DFT results

crystal & symmetry & case & lab value & functional & result \\
\hline
BaMgGa$_2$Al & I$\bar{4}$m2 & - & - & hybrid DFT (HSE06) & frequency of the lowest Γ-point optical mode (negative values denote imaginary frequencies) 96.75 1/cm \\
NaPSe$_2$ & R$\bar{3}$m & - & - & DFT (PBEsol) & Hill shear modulus 30.74 GPa; E$_{Hill}$ 76.10 GPa; second-order elastic constant C$_{11}$ 106.9 GPa; second-order elastic constant C$_{12}$ 23.36 GPa; second-order elastic constant C$_{13}$ 26.20 GPa \\
Ba3Sc2Cu2O5S2 & I4/mmm & -2.25% uniaxial strain along [001], other dimensions held & - & DFT (PBEsol) & strain energy 2.794 meV atom⁻¹; uniaxial normal stress (compression negative) -2.514 GPa \\
cristobalite-like BPO$_4$ & - & at 8 GPa & BPO4 (high-cristobalite type, I-4) at ambient pressure: refractive index 1.597 (at 589 nm, mean index) & HSE06+BSE & electron–hole binding energy of the lowest direct excitonic state 1.467 eV; E$_{opt}$ (first bright exciton) 9.007 eV; n(589 nm) with excitonic effects 1.688 \\